{"formula": "Tb12FeCoBi4", "sg": "Pm", "xc": "DFT-PBE", "mean atomic volume [Å3/atom]": 28.2}
{"formula": "Hf2N", "sg": "P42/mnm", "xc": "DFT-r2SCAN", "density of states within about 0.2 eV of the Fermi energy [states/eV per atom]": 0.384}
{"formula": "GeSb2Se2Te2", "case": "2D slab", "xc": "DFT (LDA)", "E_f [eV per atom]": -0.10}
{"formula": "thortveitite-type In2Ge2O7", "sg": "C2/m", "case": "+0.8% uniaxial strain along [100]", "xc": "HSE06@PBE", "calculated minimum direct energy gap [eV]": 3.475, "lab value": "unstrained In2Ge2O7 (C2/m): band gap = 4.43 eV"}